{"compound": "SiGeP2O", "space_group": "P21", "system": "+1.5% biaxial strain in the (010) plane, other dimensions held", "method": "LAK", "conduction-band effective mass [m₀]": 0.47}
{"compound": "Pb2SnTiO6", "space_group": "P4mm", "method": "PBE", "conduction-band effective mass [m₀]": 0.46}
{"compound": "Cd3Zn3STe5", "space_group": "Cm", "system": "(001) in-plane biaxial strain of -1.5%", "method": "PBEsol", "conduction-band effective mass [m₀]": 0.08}
{"compound": "CdSeMoO6", "system": "sheet", "method": "r2SCAN", "conduction-band effective mass [m₀]": 2.15}
{"compound": "NaCrO2", "space_group": "C2/m", "method": "revTPSS", "conduction-band effective mass [m₀]": 1.49}
{"compound": "Al4SbAs3", "space_group": "P-43m", "method": "PBEsol", "conduction-band effective mass [m₀]": 0.13}
{"compound": "Sr3ZrHfTiO9", "space_group": "Amm2", "method": "PBEsol", "conduction-band effective mass [m₀]": 0.63}
{"compound": "In5AlP6", "space_group": "P-4m2", "method": "LAK", "conduction-band effective mass [m₀]": 0.13}